Simulation summary

We ran EAM (force field) on the Co-Cu-Ni compound CoCuNi in P3m1, no. 156 and found that its bulk modulus B0 is 155 GPa.